{"compound": "Tc2O7", "space_group": "Pbca, No. 61", "method": "r2SCAN+rVV10", "average Bader volume per Tc atom [Å^3]": 10.2, "average Bader volume per O atom [Å^3]": 15.8}